Calculations on a substrate-free Hf0.5Zr0.5O2 film with a thickness of 8 cation layers, cut parallel to the (011) plane of the polar Pca21 crystal (polar axis c, Hf and Zr in alternate planes, with 3 × (O replaced by 2 F) on each face per 37 Å² cell) with r²SCAN+rVV10 (remark: not checked against measurements; includes the effect of the field from its faces' net charge) yield an excess stress per face along the cell's 5.25 Å edge (positive if tensile) of -1.27 N/m, an excess stress per face perpendicular to the cell's 5.25 Å edge (positive if tensile) of -1.99 N/m and a magnitude of the shear excess stress per face along the cell's 5.25 Å edge of 0.14 N/m.